First-principles data

gas-phase reaction Al(Me-amd)Cl2 → Al(CH3NC(CH3)NCH2)Cl2 + H, Me-amd: N,N'-dimethylacetamidinate by a collision-limit estimate on ωB97M(2)//PBE0-D3(BJ) with Lindemann falloff (remark: not checked against measurements) → decadic logarithm of the maximum rate coefficient in s⁻¹ at 300 °C in 100 Pa of N2 -17.8
Si–Cl hydrolysis of Si(OH)3-Cl (aqueous, HF-assisted), 3 more waters included explicitly, 1 mol dm⁻³ etchant, proceeds directly with no adduct by B3LYP-D4/C-PCM (remark: this method missed its lab check) → free energy rise between the two structures that determine the ωB97M-V barrier (25 °C) 56.0 kJ mol⁻¹